Calculated properties

Au2 Mg3 Sc3 in P-62m, no. 189 by optB88-vdW → DOS near EF (about ±0.2 eV) 0.854 states/eV per atom
Au1 Co1 Cu1 Sn1 in P3m1, no. 156, at 5 GPa by r2SCAN → DOS near EF (about ±0.2 eV) 0.537 states/eV per atom, average band velocity magnitude at EF 4.015 10⁵ m/s, isotropically averaged Drude plasma energy 4.031 eV, ħω_p,ab 4.322 eV, c-axis Drude plasma frequency 3.374 eV, direction-averaged resistivity scaling figure of merit (ρ0λ) 13.94 10⁻¹⁶ Ω m²
C1 Ge1 Si1 in P3m1, no. 156 by PBEsol → DOS near EF (about ±0.2 eV) 0.208 states/eV per atom
CaMnAs in P4/nmm by r2SCAN+D3(BJ) → DOS near EF (about ±0.2 eV) 0.318 states/eV per atom, spin polarization near EF -91.03 %, maximum local spin moment 4.029 Bohr magnetons
Ir1 Pt1 Ru1 V1 in Pmmm, no. 47 by r2SCAN-L → DOS near EF (about ±0.2 eV) 0.567 states/eV per atom, average band velocity magnitude at EF 4.643 10⁵ m/s
NiAs-type SnCu in P6_3/mmc, no. 194 by HSE06 → DOS near EF (about ±0.2 eV) 0.265 states/eV per atom, average band velocity magnitude at EF 13.38 10⁵ m/s
LaScOs in P4/nmm by rSCAN → DOS near EF (about ±0.2 eV) 0.667 states/eV per atom
FeSi2 in Fm-3m, +3.6% biaxial strain in the (001) plane by PBEsol → DOS near EF (about ±0.2 eV) 0.842 states/eV per atom, average band velocity magnitude at EF 4.121 10⁵ m/s, E_strain 15.27 meV atom⁻¹, average in-plane normal stress (+ tensile, − compressive) 6.410 GPa
La3 O1 Y1 in Pm-3m, no. 221, at 1 GPa by AM05+SOC → DOS near EF (about ±0.2 eV) 0.873 states/eV per atom
Al2 Ni1 Pt1 in P4/mmm, no. 123, -0.8% uniaxial strain along [001] by PBEsol → DOS near EF (about ±0.2 eV) 0.407 states/eV per atom, average band velocity magnitude at EF 6.740 10⁵ m/s
Ni3 Si1 in Fm-3m, no. 225 by HISS → DOS near EF (about ±0.2 eV) 0.379 states/eV per atom, average band velocity magnitude at EF 8.073 10⁵ m/s
Co2 La1 Zr1 in P4/mmm, no. 123 by PBEsol+SOC → DOS near EF (about ±0.2 eV) 0.997 states/eV per atom